Computed values

compound & space group & system & method & result \\
\hline
WTi4C4N & R-3m & (10-110) facet & BEEF-vdW, on RPBE's structures & H adsorption energy (BEEF-vdW) -0.06 eV \\
Hf2Ti3C4 & C2/m & (001) surface & BEEF-vdW, on RPBE's structures & H adsorption energy (BEEF-vdW) -1.19 eV \\
Co9Si4 & I4/mcm & (001) surface & BEEF-vdW, on RPBE's structures & H adsorption energy (BEEF-vdW) -0.31 eV; S adsorption energy (BEEF-vdW) -1.83 eV; hydrogen adsorption energy minus sulfur adsorption energy with the BEEF-vdW functional 1.52 eV \\
Ti4CO5 & C2/m & (001) surface & BEEF-vdW, on RPBE's structures & H adsorption energy (BEEF-vdW) -0.29 eV \\
GaFe4 & I4/m & (1 2 1) facet & BEEF-vdW, on RPBE's structures & H adsorption energy (BEEF-vdW) -0.60 eV; N adsorption energy (BEEF-vdW) -0.71 eV; hydrogen adsorption energy minus nitrogen adsorption energy with the BEEF-vdW functional 0.11 eV \\
InPt7Ge2 & I4/mmm & (1 1 6) facet & BEEF-vdW, on RPBE's structures & H adsorption energy (BEEF-vdW) -0.46 eV; OOH adsorption energy (BEEF-vdW) 3.45 eV; BEEF-vdW adsorption energy of H relative to that of OOH -3.91 eV \\
FeMnB2 & Amm2 & (1 1 1) facet & BEEF-vdW, on RPBE's structures & H adsorption energy (BEEF-vdW) -0.21 eV; CO adsorption energy (BEEF-vdW) -1.31 eV; BEEF-vdW adsorption energy of H relative to that of CO 1.09 eV \\
Mo2VTi2 & R-3m & (11-20) facet & BEEF-vdW, on RPBE's structures & H adsorption energy (BEEF-vdW) -0.86 eV \\